DFT results

We ran optB88-vdW on the (112̄0) face of trigonal PtSeTe [P3m1, trigonal] (film 5.9 angstroms in thickness) and found that its DOS near E_F (about ±0.2 eV) is 0.434 states/eV per atom.
We ran GGA-PBE on monoclinic Ba₂SbVO₆ [Pm, monoclinic] (remark: doubtful: it includes the strain energy of another functional's geometry) and found that its heat of formation is -2.30 eV atom⁻¹.
When orthorhombic InAlAsP [Pmn2₁, orthorhombic] is calculated with r2SCAN+D3(BJ) (remark: doubtful: it includes the strain energy of another functional's geometry), the heat of formation is -0.50 eV atom⁻¹.
We ran r2SCAN meta-GGA on iodine substituting for tellurium (I_Te) (next to 4 Hg) in trigonal CdHg₂Te₃ [P3m1, trigonal] (1 out of 12) and found that its a-axis length is 4.700 Å, its unit cell dimension c is 11.41 Å, its ⟨d⟩ from the doped site to its 4 NNs is 3.191 Å and its relative change in volume per atom is 2.628 %.